Calculated properties

crystal & symmetry & case & method & result \\
\hline
InGaP2 & P3m1 & (11-20) surface, 4.0 Å film & PET-OMat-S (machine-learned potential) & specific surface energy 0.45 J m-2 \\
(110) Ni3Al4 surface & C2/m, No. 12 & 7.2 Å slab & PBEsol & calculated band gap 0.00 eV \\